Computed values

Q: What does r2SCAN give for tetrapotassium divanadate (space group C2, No. 5) (metal: K, role: anode)?
A: The average discharge voltage to a 0.05 V cutoff vs. K metal is 0.91 V, the K storage capacity down to 0.05 V is 89 mAh/g and the ΔV/V (K half-cell, discharged to 0.05 V) is 14 %.